ωB97M-V/C-PCM//B3LYP-D4 predicts that aq. HO2⁻ oxidation of Si(SiH3)(OH)F-SiH3 (Si-Si bond, Si cluster model) (3 additional explicit water molecules, 1 M etchant, stepwise oxidation) (remark: this method missed its lab check) has a Gibbs energy of the reactant complex relative to the separated reactants (25 °C) of -28.9 kJ/mol, a Gibbs energy of the first transition state relative to the separated reactants (Si-O forms and 2 H transfers, 25 °C) of 8.0 kJ/mol, a Gibbs energy of the intermediate relative to the separated reactants (adduct, 25 °C) of -44.3 kJ/mol, a Gibbs energy of the second transition state relative to the separated reactants (Si-O forms, Si-Si breaks and O-O breaks, 25 °C) of -14.0 kJ/mol and a Gibbs energy of the product complex relative to the separated reactants (25 °C) of -576.1 kJ/mol.

DLPNO-CCSD(T)/CBS//B3LYP-D4 plus ωB97M-V/SMD solvation gives the aqueous cleavage of the Si-N bond of Si(NH2)(OH)2-NHSiH3 (a cluster model of silicon nitride) by OH⁻ (3 further explicit waters, etchant at 1 mol/L, associative path) (remark: this method missed its lab check) a Gibbs energy of the reactant complex relative to the separated reactants (25 °C) of 2.6 kJ/mol, a Gibbs energy of the first transition state relative to the separated reactants (Si-O forms, 25 °C) of 49.3 kJ/mol, a Gibbs energy of the first intermediate relative to the separated reactants (adduct, 25 °C) of 17.7 kJ/mol, a Gibbs energy of the second transition state relative to the separated reactants (H transfer, 25 °C) of 39.8 kJ/mol, a Gibbs energy of the second intermediate relative to the separated reactants (adduct, 25 °C) of 11.4 kJ/mol and a Gibbs energy of the third transition state relative to the separated reactants (H transfer, 25 °C) of 12.6 kJ/mol.

r2SCAN-D4/SMD//B3LYP-D4 predicts that the aqueous cleavage of the Si-Si bond of SiH2(OH)-SiH2CH3 (a cluster model of carbon-doped silicon) by F⁻ (plus 3 explicit H2O, etchant conc. 1 M, proceeding associatively) (remark: this method missed its lab check) has a Gibbs energy of the reactant complex relative to the separated reactants (25 °C) of 15.5 kJ/mol, a Gibbs energy of the first intermediate relative to the separated reactants (adduct, 25 °C) of 36.1 kJ/mol, a Gibbs energy of the second transition state relative to the separated reactants (Si-Si breaks, 25 °C) of 80.4 kJ/mol, a Gibbs energy of the second intermediate relative to the separated reactants (with the bond broken and a new group on the center, 25 °C) of 70.3 kJ/mol, a Gibbs energy of the third transition state relative to the separated reactants (2 H transfers, 25 °C) of 66.1 kJ/mol and a Gibbs energy of the product complex relative to the separated reactants (25 °C) of -72.1 kJ/mol.

ωB97M-V/SMD//B3LYP-D4 predicts that H2O2-mediated Y–O bond scission in the Y2O3 model cluster YF2(H2O)-OY(OH)2(H2O) in water without cleavage of the etchant's O–O bond (with 3 extra explicit water molecules and 1 M etchant, route where the new group first attaches to the metal) (remark: this method missed its lab check; includes the metal's uptake of water; the metal may hold too few waters; forms with a further bridge, which can be much lower, were left out) has a Gibbs energy of the reactant complex relative to the separated reactants (25 °C) of -57.3 kJ/mol, a Gibbs energy of the first transition state relative to the separated reactants (Y-O forms and H transfer, 25 °C) of -45.6 kJ/mol, a Gibbs energy of the intermediate relative to the separated reactants (with the bond whole and a new group other than water on the metal, 25 °C) of -95.1 kJ/mol, a Gibbs energy of the second transition state relative to the separated reactants (Y-O forms and Y-O breaks, 25 °C) of -51.9 kJ/mol and a Gibbs energy of the product complex relative to the separated reactants (25 °C) of -53.0 kJ/mol.

LC-ωPBE-D3(BJ)/SMD//B3LYP-D4 gives the aqueous reaction Si(NH2)3-NHSiH3 + NH2O⁻ (Si–N scission, SiN_x cluster model) (plus 3 explicit H2O, etchant conc. 1 M, proceeding associatively) (remark: this method missed its lab check) a Gibbs energy of the reactant complex relative to the separated reactants (25 °C) of 16.6 kJ/mol, a Gibbs energy of the first transition state relative to the separated reactants (Si-O forms, 25 °C) of 49.1 kJ/mol, a Gibbs energy of the first intermediate relative to the separated reactants (adduct, 25 °C) of 30.4 kJ/mol, a Gibbs energy of the second transition state relative to the separated reactants (H transfer, 25 °C) of 61.0 kJ/mol, a Gibbs energy of the second intermediate relative to the separated reactants (adduct, 25 °C) of 62.9 kJ/mol and a Gibbs energy of the product complex relative to the separated reactants (25 °C) of 4.0 kJ/mol.

ωB97M-V/SMD//B3LYP-D4 gives Ga(OH)2(H2O)–AsH2 + H2O (aqueous Ga–As cleavage, GaAs cluster model) (hydrolysis pathway, in pure water, 2 extra water molecules treated explicitly) (remark: this method missed its lab check; includes the metal's uptake of water; the metal may hold too few waters) a Gibbs energy of the reactant complex relative to the separated reactants (25 °C) of 1.3 kJ/mol, a Gibbs energy of the first transition state relative to the separated reactants (H transfer, 25 °C) of 80.6 kJ/mol, a Gibbs energy of the intermediate relative to the separated reactants (with the bond whole and no new group other than water on the metal, 25 °C) of 31.6 kJ/mol and a Gibbs energy of the product complex relative to the separated reactants (25 °C) of 10.5 kJ/mol.

ωB97M-V/C-PCM//B3LYP-D4 gives the reaction in which OH⁻ cleaves the Si–O bond of the borosilicate glass model fragment Si(OH)3-OB(OH)2 in an aqueous medium (plus 3 explicit H2O, etchant conc. 1 M, proceeding associatively) (remark: this method missed its lab check) a Gibbs energy of the reactant complex relative to the separated reactants (25 °C) of -34.2 kJ/mol, a Gibbs energy of the first transition state relative to the separated reactants (Si-O forms and H transfer, 25 °C) of 25.3 kJ/mol, a Gibbs energy of the intermediate relative to the separated reactants (adduct, 25 °C) of -8.3 kJ/mol, a Gibbs energy of the second transition state relative to the separated reactants (Si-O breaks, 25 °C) of 9.4 kJ/mol and a Gibbs energy of the product complex relative to the separated reactants (25 °C) of -32.9 kJ/mol.

ωB97M-V/SMD//B3LYP-D4 predicts that the aqueous cleavage of the Si-N bond of SiH2(NH2)-NHSiH3 (a cluster model of hydrogen-rich nitride or polysilazane) by F⁻ (plus 3 explicit H2O, etchant conc. 1 M, proceeding associatively) (remark: this method missed its lab check) has a Gibbs energy of the reactant complex relative to the separated reactants (25 °C) of 23.8 kJ/mol, a Gibbs energy of the first transition state relative to the separated reactants (Si-F forms, 25 °C) of 46.3 kJ/mol, a Gibbs energy of the first intermediate relative to the separated reactants (adduct, 25 °C) of 33.5 kJ/mol, a Gibbs energy of the second transition state relative to the separated reactants (H transfer, 25 °C) of 47.2 kJ/mol, a Gibbs energy of the second intermediate relative to the separated reactants (adduct, 25 °C) of 29.6 kJ/mol and a Gibbs energy of the third transition state relative to the separated reactants (Si-O forms, 25 °C) of 68.7 kJ/mol.

r2SCAN-D4/SMD//B3LYP-D4 gives the splitting of the silicon–hydrogen bond of Si(GeH3)(OH)2–H (a cluster mimicking SiGe) by HF dissolved in water (plus 3 explicit H2O, etchant conc. 1 M, proceeding associatively) (remark: this method missed its lab check) a Gibbs energy of the reactant complex relative to the separated reactants (25 °C) of 13.4 kJ/mol, a Gibbs energy of the first transition state relative to the separated reactants (Si-F forms and 2 H transfers, 25 °C) of 42.7 kJ/mol, a Gibbs energy of the intermediate relative to the separated reactants (adduct, 25 °C) of 41.3 kJ/mol, a Gibbs energy of the second transition state relative to the separated reactants (Si-H breaks and H transfer, 25 °C) of 46.0 kJ/mol and a Gibbs energy of the product complex relative to the separated reactants (25 °C) of -92.9 kJ/mol.

LC-ωPBE-D3(BJ)/SMD//B3LYP-D4 predicts that H3PO4-induced Si-Br cleavage in Si(SiH3)3-Br (halogen-etched Si cluster model, aqueous) (plus 3 explicit H2O, etchant conc. 1 M, proceeding associatively) (remark: this method missed its lab check) has a Gibbs energy of the reactant complex relative to the separated reactants (25 °C) of 27.0 kJ/mol, a Gibbs energy of the first transition state relative to the separated reactants (Si-O forms, 25 °C) of 30.2 kJ/mol, a Gibbs energy of the intermediate relative to the separated reactants (adduct, 25 °C) of 21.3 kJ/mol and a Gibbs energy of the product complex relative to the separated reactants (25 °C) of -4.8 kJ/mol.

r2SCAN-D4/SMD//B3LYP-D4 predicts that the aqueous cleavage of the Si-O bond of Si(OH)2-O in the ring Si(OH)2O(Si(OH)2O) (a cluster model of strained SiO2) by HF with H3O⁺ (3 extra explicit H2O, [preassociated etchant] = 1 M, associative mechanism) (remark: this method missed its lab check) has a Gibbs energy of the reactant complex relative to the separated reactants (25 °C) of 19.5 kJ/mol, a Gibbs energy of the first transition state relative to the separated reactants (Si-F forms and 2 H transfers, 25 °C) of 28.7 kJ/mol, a Gibbs energy of the first intermediate relative to the separated reactants (adduct, 25 °C) of -11.7 kJ/mol, a Gibbs energy of the second intermediate relative to the separated reactants (adduct, 25 °C) of -9.2 kJ/mol and a Gibbs energy of the product complex relative to the separated reactants (25 °C) of -89.5 kJ/mol.

r2SCAN-D4/SMD//B3LYP-D4 gives acidic Ga–N hydrolysis (cluster: GaCl2(H2O)-NH2, model for: GaN, etchant: aq. H3O⁺) (explicit solvation by 3 extra waters, 1 molar etchant, hydrolytic mechanism) (remark: this method missed its lab check; includes the metal's uptake of water; the metal may hold too few waters) a Gibbs energy of the reactant complex relative to the separated reactants (25 °C) of 13.0 kJ/mol, a Gibbs energy of the transition state relative to the separated reactants (Ga-N breaks and H transfer, 25 °C) of 57.3 kJ/mol and a Gibbs energy of the product complex relative to the separated reactants (25 °C) of -4.0 kJ/mol.

r2SCAN-D4/SMD//B3LYP-D4 predicts that the aqueous reaction Si(OH)3-N(SiH3)2 + OH⁻ (Si–N scission, SiN_x cluster model) (plus 3 explicit H2O, etchant conc. 1 M, proceeding associatively) (remark: this method missed its lab check) has a Gibbs energy of the reactant complex relative to the separated reactants (25 °C) of -24.9 kJ/mol, a Gibbs energy of the first transition state relative to the separated reactants (Si-O forms and H transfer, 25 °C) of 41.6 kJ/mol, a Gibbs energy of the intermediate relative to the separated reactants (adduct, 25 °C) of 14.8 kJ/mol, a Gibbs energy of the second transition state relative to the separated reactants (Si-N breaks and H transfer, 25 °C) of 46.2 kJ/mol and a Gibbs energy of the product complex relative to the separated reactants (25 °C) of -42.3 kJ/mol.

ωB97M-V/C-PCM//B3LYP-D4 gives the aqueous cleavage of the Sn-O bond of Sn(OH)3-OGa(OH)2(H2O) (a cluster model of an oxide of In, Ga, Zn or Sn, such as IGZO or ITO) by acid hydrolysis with H3O⁺ (3 further explicit waters, etchant at 1 mol/L, hydrolysis) (remark: this method missed its lab check; includes the metal's uptake of water; the metal may hold too few waters; forms with a further bridge, which can be much lower, were left out) a Gibbs energy of the reactant complex relative to the separated reactants (25 °C) of -66.9 kJ/mol, a Gibbs energy of the transition state relative to the separated reactants (Sn-O breaks and H transfer, 25 °C) of -23.1 kJ/mol and a Gibbs energy of the product complex relative to the separated reactants (25 °C) of -56.6 kJ/mol.

LC-ωPBE-D3(BJ)/SMD//B3LYP-D4 gives the aqueous cleavage of the Ge-Ge bond of GeH3-GeH3 (a cluster model of germanium) by water (model with 3 extra explicit waters, reacting directly in pure water without forming an adduct) (remark: this method missed its lab check) a Gibbs energy of the reactant complex relative to the separated reactants (25 °C) of 20.6 kJ/mol, a Gibbs energy of the intermediate relative to the separated reactants (with the bond broken and a new group on the center, 25 °C) of 156.5 kJ/mol, a Gibbs energy of the second transition state relative to the separated reactants (H transfer, 25 °C) of 158.2 kJ/mol and a Gibbs energy of the product complex relative to the separated reactants (25 °C) of 33.8 kJ/mol.

PBE0-D3(BJ)/SMD//B3LYP-D4 predicts that acidic Ga–As hydrolysis (cluster: Ga(OH)2(H2O)-AsH2, model for: GaAs, etchant: aq. H3O⁺) (no further explicit waters, etchant at 1 mol/L, hydrolysis) (remark: this method missed its lab check; includes the metal's uptake of water; the metal may hold too few waters; with so few waters the separated reactants lie too high, so the etchant seems too reactive) has a Gibbs energy of the reactant complex relative to the separated reactants (25 °C) of -69.0 kJ/mol, a Gibbs energy of the first transition state relative to the separated reactants (H transfer, 25 °C) of 0.5 kJ/mol, a Gibbs energy of the intermediate relative to the separated reactants (with the bond whole and no new group other than water on the metal, 25 °C) of -43.7 kJ/mol, a Gibbs energy of the second transition state relative to the separated reactants (Ga-As breaks, 25 °C) of -27.0 kJ/mol and a Gibbs energy of the product complex relative to the separated reactants (25 °C) of -32.1 kJ/mol.

ωB97M-V/SMD//B3LYP-D4 predicts that the aqueous cleavage of the Si-O bond of Si(OSiH3)2(CH3)-OSiH3 (a cluster model of a low-k organosilicate) by water (helped by H3PO4) (3 further explicit waters, etchant at 1 mol/L, associative path) (remark: this method missed its lab check) has a Gibbs energy of the reactant complex relative to the separated reactants (25 °C) of 28.3 kJ/mol, a Gibbs energy of the intermediate relative to the separated reactants (adduct, 25 °C) of 105.6 kJ/mol, a Gibbs energy of the second transition state relative to the separated reactants (Si-O breaks and 2 H transfers, 25 °C) of 105.6 kJ/mol and a Gibbs energy of the product complex relative to the separated reactants (25 °C) of 36.1 kJ/mol.

ωB97M-V/SMD//B3LYP-D4 gives the aqueous oxidation of the Si-B bond of SiH2(OH)-BH3⁻ (a cluster model of boron-doped silicon) by H2O2 (microsolvated by 3 additional waters, 1 mol/L etchant, concerted oxidation) (remark: this method missed its lab check) a Gibbs energy of the reactant complex relative to the separated reactants (25 °C) of 22.4 kJ/mol and a Gibbs energy of the product complex relative to the separated reactants (25 °C) of -465.4 kJ/mol.

ωB97M-V/C-PCM//B3LYP-D4 gives the aqueous cleavage of the Ge-S bond of Ge(OH)3-SGeH3 (a cluster model of sulfur-passivated germanium) by OH⁻ (plus 3 explicit H2O, etchant conc. 1 M, proceeding associatively) (remark: this method missed its lab check) a Gibbs energy of the reactant complex relative to the separated reactants (25 °C) of -18.7 kJ/mol, a Gibbs energy of the first transition state relative to the separated reactants (Ge-O forms, 25 °C) of 18.3 kJ/mol, a Gibbs energy of the intermediate relative to the separated reactants (adduct, 25 °C) of -11.1 kJ/mol, a Gibbs energy of the second transition state relative to the separated reactants (Ge-S breaks, 25 °C) of -16.2 kJ/mol and a Gibbs energy of the product complex relative to the separated reactants (25 °C) of -39.4 kJ/mol.

LC-ωPBE-D3(BJ)/SMD//B3LYP-D4 predicts that the silicon nitride wet-etch step in which water, aided by H3PO4, cleaves the Si-N bond of the model cluster Si(OH)3-NHSiH3 in aqueous solution (plus 3 explicit H2O, etchant conc. 1 M, proceeding associatively) (remark: this method missed its lab check) has a Gibbs energy of the reactant complex relative to the separated reactants (25 °C) of 22.0 kJ/mol, a Gibbs energy of the first transition state relative to the separated reactants (Si-O forms, 25 °C) of 41.6 kJ/mol, a Gibbs energy of the first intermediate relative to the separated reactants (adduct, 25 °C) of 25.9 kJ/mol, a Gibbs energy of the second intermediate relative to the separated reactants (adduct, 25 °C) of 22.8 kJ/mol, a Gibbs energy of the third transition state relative to the separated reactants (Si-N breaks, 25 °C) of 33.8 kJ/mol and a Gibbs energy of the product complex relative to the separated reactants (25 °C) of -19.2 kJ/mol.

DLPNO-CCSD(T)/CBS//B3LYP-D4 plus ωB97M-V/SMD solvation predicts that the cleavage of the Si–H bond in Si(SiH3)2(OH)-H (Si cluster model) by aqueous OH⁻ (plus 3 explicit H2O, etchant conc. 1 M, proceeding associatively) (remark: this method missed its lab check) has a Gibbs energy of the reactant complex relative to the separated reactants (25 °C) of -16.2 kJ/mol, a Gibbs energy of the first transition state relative to the separated reactants (Si-O forms, 25 °C) of 45.2 kJ/mol, a Gibbs energy of the intermediate relative to the separated reactants (adduct, 25 °C) of 18.5 kJ/mol, a Gibbs energy of the second transition state relative to the separated reactants (Si-H breaks and 2 H transfers, 25 °C) of 51.1 kJ/mol and a Gibbs energy of the product complex relative to the separated reactants (25 °C) of -85.0 kJ/mol.

LC-ωPBE-D3(BJ)/SMD//B3LYP-D4 predicts that OH⁻ attack on a Si(NH2)3-N(CH3)SiH3 cluster representing SiCN with Si–N bond rupture in aqueous medium (plus 3 explicit H2O, etchant conc. 1 M, proceeding associatively) (remark: this method missed its lab check) has a Gibbs energy of the reactant complex relative to the separated reactants (25 °C) of 32.0 kJ/mol, a Gibbs energy of the first transition state relative to the separated reactants (Si-O forms, 25 °C) of 70.7 kJ/mol, a Gibbs energy of the first intermediate relative to the separated reactants (adduct, 25 °C) of 48.9 kJ/mol, a Gibbs energy of the second transition state relative to the separated reactants (H transfer, 25 °C) of 51.0 kJ/mol, a Gibbs energy of the second intermediate relative to the separated reactants (adduct, 25 °C) of 16.6 kJ/mol and a Gibbs energy of the third intermediate relative to the separated reactants (adduct, 25 °C) of 62.3 kJ/mol.

r2SCAN-D4/SMD//B3LYP-D4 predicts that the aqueous cleavage of the Si-Si bond of Si(OH)-Si under the dimer of a nine-atom cage cut from Si(100) and capped with H (a cluster model of silicon) by water (model with 3 extra explicit waters, reacting directly in pure water without forming an adduct) (remark: this method missed its lab check) has a Gibbs energy of the reactant complex relative to the separated reactants (25 °C) of 9.4 kJ/mol, a Gibbs energy of the first transition state relative to the separated reactants (Si-O forms, Si-Si breaks and H transfer, 25 °C) of 87.9 kJ/mol, a Gibbs energy of the intermediate relative to the separated reactants (with the bond broken and a new group on the center, 25 °C) of 72.9 kJ/mol, a Gibbs energy of the second transition state relative to the separated reactants (2 H transfers, 25 °C) of 65.5 kJ/mol and a Gibbs energy of the product complex relative to the separated reactants (25 °C) of -70.0 kJ/mol.

PBE0-D3(BJ)/SMD//B3LYP-D4 gives the wet-etch step in which aqueous H3O⁺ hydrolyzes the Si-C bond of a Si(OH)3-CH2SiH3 cluster representing SiC or SiCO (3 more waters included explicitly, 1 mol dm⁻³ etchant, proceeds dissociatively) (remark: this method missed its lab check; probably too high, as the hydronium must stay beside the bond) a Gibbs energy of the reactant complex relative to the separated reactants (25 °C) of 20.9 kJ/mol, a Gibbs energy of the first transition state relative to the separated reactants (H transfer, 25 °C) of 153.4 kJ/mol, a Gibbs energy of the first intermediate relative to the separated reactants (with the bond whole, 25 °C) of 136.0 kJ/mol, a Gibbs energy of the second transition state relative to the separated reactants (Si-C breaks and H transfer, 25 °C) of 143.2 kJ/mol, a Gibbs energy of the second intermediate relative to the separated reactants (with the bond broken and nothing in its place, 25 °C) of 127.0 kJ/mol and a Gibbs energy of the third intermediate relative to the separated reactants (with the bond broken and nothing in its place, 25 °C) of 111.0 kJ/mol.

r2SCAN-D4/SMD//B3LYP-D4 predicts that the aqueous cleavage of the P-O bond of [PH(O)(OH)-OPH(O)2]⁻ by water (model with 3 extra explicit waters, reacting directly in pure water without forming an adduct) (remark: this method missed its lab check) has a Gibbs energy of the reactant complex relative to the separated reactants (25 °C) of -18.2 kJ/mol, a Gibbs energy of the transition state relative to the separated reactants (P-O forms, P-O breaks and H transfer, 25 °C) of 80.9 kJ/mol and a Gibbs energy of the product complex relative to the separated reactants (25 °C) of -43.7 kJ/mol.

PBE0-D3(BJ)/SMD//B3LYP-D4 gives the aqueous oxidation of the Ge-H bond of GeH(GeH3)2-H (a cluster model of germanium) by H2O2 (3 further explicit waters, etchant at 1 mol/L, one-step oxidation) (remark: this method missed its lab check) a Gibbs energy of the reactant complex relative to the separated reactants (25 °C) of 27.5 kJ/mol, a Gibbs energy of the transition state relative to the separated reactants (Ge-O forms, H-O forms, Ge-H breaks, O-O breaks and 4 H transfers, 25 °C) of 123.5 kJ/mol and a Gibbs energy of the product complex relative to the separated reactants (25 °C) of -336.5 kJ/mol.

ωB97M-V/SMD//B3LYP-D4 predicts that Ge-O bond breaking by HF(aq) in GeO2 modeled as a Ge(OH)2F-OGe(OH)3 cluster (plus 3 explicit H2O, etchant conc. 1 M, proceeding associatively) (remark: this method missed its lab check) has a Gibbs energy of the reactant complex relative to the separated reactants (25 °C) of 13.6 kJ/mol, a Gibbs energy of the first transition state relative to the separated reactants (Ge-F forms and H transfer, 25 °C) of 18.1 kJ/mol, a Gibbs energy of the first intermediate relative to the separated reactants (adduct, 25 °C) of -1.2 kJ/mol, a Gibbs energy of the second intermediate relative to the separated reactants (adduct, 25 °C) of -1.5 kJ/mol, a Gibbs energy of the third transition state relative to the separated reactants (Ge-O forms, 25 °C) of 11.0 kJ/mol and a Gibbs energy of the third intermediate relative to the separated reactants (adduct, 25 °C) of -3.8 kJ/mol.

PBE0-D3(BJ)/SMD//B3LYP-D4 predicts that OH⁻ attack on an In(OH)2(H2O)-NHIn(OH)2(H2O) cluster representing InN with In–N bond rupture in aqueous medium (explicit solvation by 3 extra waters, 1 molar etchant, hydrolytic mechanism) (remark: this method missed its lab check; includes the metal's uptake of water; the metal may hold too few waters; forms with a further bridge, which can be much lower, were left out) has a Gibbs energy of the reactant complex relative to the separated reactants (25 °C) of -39.5 kJ/mol, a Gibbs energy of the transition state relative to the separated reactants (In-N breaks, 25 °C) of 10.5 kJ/mol and a Gibbs energy of the product complex relative to the separated reactants (25 °C) of -42.0 kJ/mol.

ωB97M-V/C-PCM//B3LYP-D4 gives the cleavage of the Si–N bond of the silicon nitride cluster model Si(NH2)2F-NHSiH3 by H3PO4 in aqueous solution (no further explicit waters, etchant at 1 mol/L, associative path) (remark: this method missed its lab check) a Gibbs energy of the reactant complex relative to the separated reactants (25 °C) of 7.4 kJ/mol, a Gibbs energy of the first transition state relative to the separated reactants (Si-O forms, 25 °C) of 6.5 kJ/mol, a Gibbs energy of the first intermediate relative to the separated reactants (adduct, 25 °C) of -42.9 kJ/mol, a Gibbs energy of the second transition state relative to the separated reactants (H transfer, 25 °C) of -21.8 kJ/mol, a Gibbs energy of the second intermediate relative to the separated reactants (adduct, 25 °C) of -37.4 kJ/mol and a Gibbs energy of the third transition state relative to the separated reactants (Si-N breaks, 25 °C) of -8.1 kJ/mol.

PBE0-D3(BJ)/SMD//B3LYP-D4 gives the reaction Si(OH)3-OSiH3 + HF + H3PO4 (aq, Si-O cleavage, SiO2 cluster model) (3 extra explicit H2O, [preassociated etchant] = 1 M, associative mechanism) (remark: this method missed its lab check) a Gibbs energy of the reactant complex relative to the separated reactants (25 °C) of 10.2 kJ/mol, a Gibbs energy of the first transition state relative to the separated reactants (Si-F forms, 25 °C) of 49.8 kJ/mol, a Gibbs energy of the first intermediate relative to the separated reactants (adduct, 25 °C) of 30.8 kJ/mol, a Gibbs energy of the second intermediate relative to the separated reactants (adduct, 25 °C) of 40.7 kJ/mol and a Gibbs energy of the product complex relative to the separated reactants (25 °C) of 14.6 kJ/mol.

ωB97M-V/C-PCM//B3LYP-D4 gives In-As bond breaking by HCl(aq) in InAs modeled as an InCl2(H2O)-AsH2 cluster (1 M pre-complexed etchant, +3 explicit H2O, new metal-ligand bond forms first) (remark: this method missed its lab check; includes the metal's uptake of water; the metal may hold too few waters) a Gibbs energy of the reactant complex relative to the separated reactants (25 °C) of 19.0 kJ/mol, a Gibbs energy of the first transition state relative to the separated reactants (In-Cl forms, 25 °C) of 32.1 kJ/mol, a Gibbs energy of the first intermediate relative to the separated reactants (with the bond whole and a new group other than water on the metal, 25 °C) of -11.7 kJ/mol, a Gibbs energy of the second transition state relative to the separated reactants (H transfer, 25 °C) of 44.7 kJ/mol, a Gibbs energy of the second intermediate relative to the separated reactants (with the bond whole and a new group other than water on the metal, 25 °C) of -16.9 kJ/mol and a Gibbs energy of the product complex relative to the separated reactants (25 °C) of -6.9 kJ/mol.

LC-ωPBE-D3(BJ)/SMD//B3LYP-D4 gives the aqueous cleavage of the Si-O bond of Si(OH)3-OCH3 (a cluster model of deposited SiO2) by HF with H3O⁺ (3 extra explicit H2O, [preassociated etchant] = 1 M, associative mechanism) (remark: this method missed its lab check) a Gibbs energy of the reactant complex relative to the separated reactants (25 °C) of 24.5 kJ/mol, a Gibbs energy of the first transition state relative to the separated reactants (Si-F forms and 3 H transfers, 25 °C) of 60.3 kJ/mol, a Gibbs energy of the intermediate relative to the separated reactants (adduct, 25 °C) of 14.9 kJ/mol, a Gibbs energy of the second transition state relative to the separated reactants (Si-O breaks, 25 °C) of 24.6 kJ/mol and a Gibbs energy of the product complex relative to the separated reactants (25 °C) of -7.9 kJ/mol.